Compound	Symmetry	Theory	Remark	Total magnetic moment per atom [Bohr magnetons per atom]
NaCrTiO$_{4}$	P2/c, #13	DFT-r2SCAN	-	0.00
Fe$_{3}$RuSi$_{4}$	P4/mmm, #123	DFT-r2SCAN	the magnetic order is undecided	0.00